Computed values

Formula & Case & Functional & Remark & log10 D of the defect itself, not weighted by its concentration, in cm²/s at 300 °C across [010] \\
\hline
adatom of tungsten on the C11b WSi2(101) surface with silicon as the topmost layer & unreconstructed, termination with the lowest surface energy & PBEsol + transition-state theory with r2SCAN vibrations & the same calculation in r2SCAN missed its lab check on pure metals' adatoms; a lower path may exist; this ideal face wouldn't be stable in equilibrium & -18.7 \\